Simulation summary

According to SevenNet-l3i5 (machine-learned potential), Mn3FeSn2F12 (space group C2) has a volume of 15.7 Å³/atom.